First-principles data

Task: estimate the harmonic transition-state theory on r²SCAN+rVV10//rev-vdW-DF2 result for SiFN(CH3)2(a) → N(CH3)2(a) + SiF(a) at the Si-terminated Mo3Si(110) surface (remark: the same calculation in rev-vdW-DF2 missed its lab check on barriers).
Answer: log₁₀ of the forward rate constant kf (s⁻¹) at 200 °C 6.3, log₁₀ of the forward rate constant kf (s⁻¹) at 300 °C 7.7, log₁₀ of the forward rate constant kf (s⁻¹) at 400 °C 8.7 and log10 of the reverse rate constant in s⁻¹ at 300 °C, per site at unit coverages 10.5

Q: What does r²SCAN+rVV10 give for a full inhibitor layer of pyridine (bound by pyridine + H* → C5H6N*) on amorphous TiO2 with 4.1 OH/nm² (1.46 nm² supercell, coverage of 1.4 molecules/nm²) (remark: one more molecule would fit; one patch of a glass that a learned potential made)?
A: The largest gap diameter with the least tightly bound molecule missing is 7.6 angstrom, the A_vdW/A_surface, with A_vdW the area covered by the molecules' van der Waals spheres is 0.37, the widest opening diameter is 6.5 angstrom and the mean vertical distance from the surface to the molecules' topmost atoms is 1.5 angstrom.

Q: What does LAK on r²SCAN geometries give for a metal with a share of the trapped electrons at an O vacancy holding one H (charge -1; with two electrons trapped on metals) in amorphous 4:1:1 indium-gallium-zinc oxide (remark: such values missed their lab check, which had only other elements; a learned potential made the glass; most sites may ionize in a larger cell; some sites aren't minima in HSE06; some sites include a lasting rearrangement of the glass; most sites are probably less stable than at charge +1)?
A: The site-averaged magnitude of C_Q for ¹¹⁵In (13 sites with In in that position) is 225 MHz, the minimum magnitude of the ¹¹⁵In quadrupolar coupling constant C_Q over 13 In sites is 116 MHz, the upper end of the range of ¹¹⁵In C_Q magnitudes at 13 indium sites is 353 MHz, the 1σ dispersion in the magnitude of C_Q (e²qQ/h) for ¹¹⁵In over 13 indium sites is 75 MHz, the mean absolute nuclear quadrupole coupling constant C_Q of indium-115 across the 3 sites with 3 bonded oxygen neighbours is 203 MHz and the mean absolute nuclear quadrupole coupling constant C_Q of indium-115 across the 6 sites with 4 bonded oxygen neighbours is 267 MHz.

Task: estimate the r²SCAN-D4//ωB97X-D3(BJ) result for the gas-phase DEA channel BH(OH) + e⁻ → BH + OH⁻ (remark: not checked against measurements).
Answer: thermochemical onset at 0 K 4.36 eV

Q: What does r²SCAN+rVV10 give for the reaction Si-O + HF → Si-F + H-O of one molecule with one Si-O bond in amorphous-phase SiO2 (mean from a sample of 3 typical bonds) (remark: this method missed its lab check on reaction energies; a learned potential made the glass)?
A: The product-state energy with the free molecule plus empty glass as the zero of energy (negative = more stable) is 0.20 eV.

Q: What does r²SCAN-D4//ωB97X-D3(BJ) give for the gas-phase dissociative electron attachment e⁻ + Se(iPr)Cl → SeCl⁻ + iPr (remark: not checked against measurements)?
A: The thermochemical onset at 0 K is -0.01 eV.

Q: What does LAK give for N_O in the TaN(001)–m-HfO2(001)–TaN(001) capacitor stack (in the m-HfO2 dielectric, 8.9 Å from the terminating plane of the electrode at interface 1, first shell of 3 Hf, density per area 7.5×10¹³ cm⁻²) (remark: one site in one model)?
A: The formal charge state of the defect at the electrode's EF is -1 e, the Bader charge transfer from defect to electrode, in electrons gained by the electrode is -0.34 and the Bader charge on N is -1.73 e.

Task: estimate the rev-vdW-DF2 result for CH3N(CH3)CHC(CH2)O on Ni-terminated δ-Ni2Si(100), indexed with b < a < c.
Answer: adsorbate net charge from Bader charge analysis -0.50 e, ΔΦ upon adsorption (1 adsorbate per 1.05 nm²) -0.83 eV and highest harmonic vibrational frequency of the adsorbate 3099 1/cm

Q: What does PBE0-D3(BJ)//ωB97X-D3(BJ) give for the gas-phase ligand exchange Cu(acac)2 + AlH3 → CuH(acac) + AlH2(acac) (acac: acetylacetonate) (remark: not checked against measurements; a far lower saddle may exist)?
A: The transition-state enthalpy at 298 K (relative to the separated reactants, doublet path, step 2 of 2) is -117.9 kJ/mol.

Task: estimate the optB88-vdW//rev-vdW-DF2 result for the reaction Cu(acac)2* → Cu(CH3C(O)CHC(CH2)O)(acac)* + H* on Al-terminated θ-CuAl2(001) precovered with 5.5 C2H5 per nm² (1.83 nm² cell, acac: acetylacetonate) (remark: the same calculation in rev-vdW-DF2 missed its lab check on clean surfaces' barriers; the surface itself rearranges; the layer rearranges into a higher form than its reference, and a lower one may exist; it binds differently on the clean surface).
Answer: difference in gas-referenced transition-state energy between the covered and clean surfaces (covered − clean) 3.74 eV

Task: estimate the scalar-relativistic Hartree-Fock result for the neon–barium neutral-atom pair in isolation (vs. Ecm, classical scattering on the repulsive part of V(r), lowest state found) (remark: not checked against measurements; the basis may hold a barely bound electron too tightly).
Answer: elastic momentum-transfer cross section Qm at 3000 eV 0.501 Å²

Q: What does r²SCAN on r²SCAN+rVV10 geometries give for a surface Hf atom (bonded to 6 O, and to Br of the adsorbate; 1.6 Å below the adsorbate-free surface's top heavy atom; one of 3 alike) beside intact adsorbed HfBr4 on hydroxylated (-111) face of monoclinic-phase HfO2 bearing 2.3 terminal and 2.3 bridging OH groups per square nanometer (coverage = 0.76/nm2) (remark: at best metastable, as a reacted form is lower; a bond of the surface opens)?
A: The Bader charge on Hf in the ground state is 2.62 e, the QTAIM charge of Hf in the presence of the core hole, including the hole's charge is 2.72 e and the initial-state Hf 4f7/2 CLS range over like atoms (max − min) is 0.20 eV.